{"formula": "wolfram (W)", "sg": "No. 223", "case": "S(i) diffusion, at the highest-energy saddle point for 3D diffusion, S coordinated by 5 W", "xc": "r2SCAN", "minimum S-W distance [Å]": 2.14, "separation of the sulfur atom from the closest ideal S-neighboring tungsten lattice site [Å]": 1.56, "sulfur hopping distance [Å]": 2.53}